CdMnTe2 in I-42d / PET-OMat-S (machine-learned potential) (remark: not the ground state) / mean atomic volume: 34.0 Å3/atom
NiAu in C2/m, -3% biaxial strain in the (100) plane, other dimensions held / PBEsol / calculated electronic band gap: 0.00 eV
ordered Sn<sub>1.5</sub>Ge<sub>0.5</sub>SiN<sub>4</sub> in Imm2, no. 44, +3.38% shear deformation between [001] and [010] / PBEsol / average electron effective mass: 0.18 m_0
silicon carbide in P-6m2, no. 187 / PBE / crystallographic density D<sub>x</sub>: 3.627 g cm⁻³ / average nearest-neighbor distance ⟨d<sub>NN</sub>⟩: 2.098 Å / a-axis lattice constant: 2.871 Å / unit-cell edge length c: 2.573 Å / minimum nearest-neighbour distance for Si: 2.098 Å; vs lab value: SiC (α, P63mc): density = 3190 kg/m³ (ceramic)
ordered Si<sub>0.5</sub>Sn<sub>0.5</sub> in R3m, no. 160 / PBE0 / calculated electronic band gap: 1.51 eV
IrPtNi<sub>6</sub>Si<sub>8</sub> in Pm, no. 6 / optB88-vdW / average DOS within approximately ±0.4 eV of the Fermi level: 0.276 states/eV per atom
Pb<sub>2</sub>LaNbO<sub>6</sub> in P4/mmm, no. 123 / WC / calculated electronic band gap: 0.00 eV
carbon dioxide in I-4m2, no. 119 / r2SCAN+D3(BJ) / average electron effective mass: 1.30 m_0